Computed values

| Compound | Symmetry | System | Theory | Result | lab value |
|---|---|---|---|---|---|
| B1 PbS | - | - | HSE06@PBE | calculated width of the largest electronic gap close to E$_{F}$ 0.882 eV; calculated electronic gap between occupied and empty levels 0.882 eV | band gap = 0.41 eV (direct) |
| CdSb4 | P21/c | (001) surface, 4.5 Å film | RPBE | ionization potential (IP) 4.0 eV | - |